At the HSE06 level, the point defect Mn_{Al} in wurtzite aluminium nitride (P63mc) (charge -1, spin 5/2, about C3v symmetry, nucleus: Mn with 4 N at 2.06 to 2.08 Å, part of the defect and with the most spin) (remark: transition-metal guests' couplings missed their lab check; the orbital term is left out, and may be large) shows an A_iso(⁵⁵Mn) of -107 MHz and an A_aniso(⁵⁵Mn) (A∥ = A_iso + 2A_aniso) of 0.13 MHz.